Simulation summary

compound; symmetry; theory; result
Mn7GeN2; P4/mmm, no. 123; r2SCAN; "density 6.37 g/cm³; energy above competing phases 20 meV/atom; cohesive energy 3.94 eV/atom; states at Fermi level 0.50 per eV per atom"
BaZrB2O6; R-3c, no. 167; r2SCAN; energy of formation -3.18 eV/atom